{"formula": "the aqueous cleavage of the Si-Cl bond of SiCl2(OH)-Cl by water (helped by HF)", "case": "3 further explicit waters, etchant at 1 mol/L, associative path", "xc": "DLPNO-CCSD(T)/CBS//B3LYP-D4 plus ωB97M-V/SMD solvation", "remark": "this method missed its lab check; another of the molecules may react from a side branch more easily", "Gibbs free energy barrier at 25 °C (largest rise from the reactants or any preceding minimum) [kJ mol⁻¹]": 57.4}
{"formula": "the aqueous cleavage of the Si-H bond of SiH2(NH2)-H (a cluster model of hydrogen-rich nitride or polysilazane) by F⁻", "case": "3 further explicit waters, etchant at 1 mol/L, associative path", "xc": "DLPNO-CCSD(T)/CBS//B3LYP-D4 plus ωB97M-V/SMD solvation", "remark": "this method missed its lab check", "Gibbs free energy barrier at 25 °C (largest rise from the reactants or any preceding minimum) [kJ mol⁻¹]": 74.9, "common logarithm of the transition-state theory (TST) rate per bond per second in 1 molar etchant at 25 °C": -0.3}
{"formula": "Si–Si oxidation by HO2⁻(aq) in silicon modeled as the Si(SiH3)(OH)2-SiH3 cluster", "case": "stepwise oxidation, etchant concentration 1 mol/L, no extra explicit H2O", "xc": "PBE0-D3(BJ)/SMD//B3LYP-D4", "remark": "this method missed its lab check; with so few waters the barrier may be far off", "Gibbs free energy barrier at 25 °C (largest rise from the reactants or any preceding minimum) [kJ mol⁻¹]": 34.2, "common logarithm of the transition-state theory (TST) rate per bond per second in 1 molar etchant at 25 °C": 6.8}
{"formula": "the aqueous oxidation of the Si-H bond of SiH2(OH)-H by H2O2", "case": "3 further explicit waters, etchant at 1 mol/L, an alternative to the lowest path found, multistep oxidation", "xc": "PBE0-D3(BJ)/SMD//B3LYP-D4", "remark": "this method missed its lab check", "Gibbs free energy barrier at 25 °C (largest rise from the reactants or any preceding minimum) [kJ mol⁻¹]": 106.5}